When In$_6$P$_3$AsSb$_2$ (space group P3m1, trigonal) (under uniaxial strain of -1% in the [0001] direction) is calculated with GGA-PBEsol, the strain energy per atom is 0.809 meV/atom and the tension-positive uniaxial stress is -0.887 GPa.
When silver copper gallium telluride (AgCu$_2$GaTe$_4$) (space group I-42m, tetragonal) (biaxial ε$_∥$ = +1%, (001) plane) is calculated with MACE-MPA-0 (machine-learned potential), the strain energy per atom is 0.761 meV/atom and the mean in-plane stress σ$_∥$ (positive = tensile) is 0.427 GPa.
We ran N12 on In$_5$GaSb$_5$As (space group P3m1, trigonal) (ε$_{biax}$ = +1.5% in the (0001) plane, all other strains zero) and found that its strain energy per atom is 4.406 meV/atom and its mean in-plane stress σ$_∥$ (positive = tensile) is 1.443 GPa.
When barium iridium fluoride (BaIrF$_6$) (space group R-3m, rhombohedral) (under uniaxial strain of +3% in the [11-20] direction) is calculated with SevenNet-0 (machine-learned potential), the strain energy per atom is 1.084 meV/atom and the tension-positive uniaxial stress is 0.751 GPa.
When CsKMoOF5 (space group Imm2) (+2% biaxial strain in the (010) plane) is calculated with SevenNet-l3i5 (machine-learned potential), the strain energy per atom is 0.478 meV/atom and the mean in-plane stress σ$_∥$ (positive = tensile) is 0.173 GPa.
We ran GFN1-xTB (tight binding) on Ti3HfC4 (space group Cmmm) (-3% biaxial strain in the (001) plane) and found that its strain energy per atom is 27.89 meV/atom and its mean in-plane stress σ$_∥$ (positive = tensile) is -15.07 GPa.
When strontium magnesium phosphide (Sr$_3$Mg$_2$P$_4$) (space group C2/m, monoclinic) (biaxial ε$_∥$ = +1%, (100) plane) is calculated with GGA-PBEsol, the strain energy per atom is 1.567 meV/atom and the mean in-plane stress σ$_∥$ (positive = tensile) is 1.130 GPa.
We ran r2SCAN+rVV10 on lime (CaO) (+2.4% strain along [110], no Poisson relaxation) and found that its strain energy per atom is 5.051 meV/atom and its tension-positive uniaxial stress is 5.158 GPa.
We ran PET-OMat-S+D3(BJ) (machine-learned potential) on Mg$_2$AlSbN$_4$ (space group Pmn2$_1$, orthorhombic) (under uniaxial strain of +1.5% in the [001] direction) and found that its strain energy per atom is 1.749 meV/atom and its tension-positive uniaxial stress is 3.086 GPa.
We ran r²SCAN on Zn2SiO4-V (space group Imma) (+3% biaxial strain in the (001) plane, other dimensions held) and found that its strain energy per atom is 22.78 meV/atom and its mean in-plane stress σ$_∥$ (positive = tensile) is 11.40 GPa.
When strontium copper oxide (Sr$_2$Cu$_2$O$_5$) (space group Pbam, orthorhombic) (under uniaxial strain of -3% in the [001] direction) is calculated with r²SCAN (remark: doubtful), the strain energy per atom is 5.614 meV/atom.
We ran GFN1-xTB (tight binding) on Pb$_7$Se$_3$Te$_4$ (space group R-3m, rhombohedral) (under uniaxial strain of +0.8% in the [0001] direction) and found that its strain energy per atom is 0.261 meV/atom and its tension-positive uniaxial stress is 0.384 GPa.
When ordered Mg$_{0.5}$Zn$_{0.5}$O (space group Cm, monoclinic) (ε$_{biax}$ = +1.6% in the (001) plane, all other strains zero) is calculated with rigid-ion Morse (force field), the strain energy per atom is 5.216 meV/atom and the mean in-plane stress σ$_∥$ (positive = tensile) is 4.291 GPa.
We ran GGA-PBEsol on Ni$_2$In$_3$ intermetallic (space group P-3m1, trigonal) (under uniaxial strain of +2.4% in the [0001] direction) (remark: doubtful) and found that its strain energy per atom is 5.185 meV/atom.
We ran GGA-PBEsol on CuAgB2Se4 (space group I-4) (+1.5% biaxial strain in the (001) plane) and found that its strain energy per atom is 2.454 meV/atom and its mean in-plane stress σ$_∥$ (positive = tensile) is 1.551 GPa.
We ran GGA-PBEsol on Na2ThSb2 (space group P-3m1) (+1.5% shear strain between [1-100] and [11-20]) and found that its strain energy per atom is 0.494 meV/atom and its shearing stress is 0.342 GPa.